Q: What does r²SCAN ΔSCF on HSE06 geometries give for an O atom (bonded to 2 Si at 1.64 to 1.65 Å with an angle of 163°; 3.8 Å from the defect's centre; 2.4 Å into the amorphous SiO2 from the interface) at interstitial H (charge +1; 5.4 Å into the amorphous SiO2 from the interface) in a stack of structural model 2 of SiO$_{2}$ on (001)-oriented Si (remark: atoms' shifts narrowly missed their lab check; one small model of the interface)?
A: The ΔE$_{B}$(O 1s) referenced to the average line position inside the a-SiO$_{2}$ layer without the defect is 0.74 eV.